First-principles data

formula  space group  case  method  remark  quadrupole coupling eQVzz/h of ¹⁷O [MHz]  net spin on the atom (in its Voronoi cell) [electrons]
θ-aluminum oxide  -  substitutional F on the O site neighboring substitutional F on the O site (F_{O}–F_{O}), charge +1, spin 1/2, on the O site with 3 Al at a mean 1.83 Å and the O site with 3 Al at a mean 1.79 Å, about C1 symmetry, nucleus: O with 3 Al at 1.75 to 1.86 Å, 3.39 Å from the atom with the most spin  r2SCAN on HSE06 geometries  this charge is never the stable one  2.92  0.057
HfZrO4  Pc  C on O's site next to Ti on Hf's site, polar orthorhombic phase, Hf and Zr in alternate (001) planes, charge +1, spin 1/2, on the O site with 2 Hf and 1 Zr at a mean 2.11 Å, about C1 symmetry, nucleus: O with 1 C at 1.38 Å, 1 Ti at 1.98 Å and 1 Zr at 2.27 Å, 1.38 Å from the atom with the most spin  r2SCAN on HSE06 geometries  this charge is never the stable one  -5.86  0.150
monoclinic HfO2  P21/c  Lu on Hf's site next to W on Hf's site, charge 0, spin 1/2, about C1 symmetry, nucleus: O with 1 W at 1.92 Å, 1 Hf at 2.10 Å and 1 Lu at 2.32 Å, 1.92 Å from the atom with the most spin  r2SCAN on HSE06 geometries  -  -2.81  0.039